First-principles data

tetragonal IrCo₂ScB (space group P4/mmm), 193Ir Mössbauer spectrum
functional: DFT-r2SCAN
quadrupole splitting ΔE_Q of Ir: -3.95 mm/s
electric field gradient V_zz at Ir: -25.6 ×10²¹ V/m²
Ir-site field-gradient asymmetry parameter: 0.00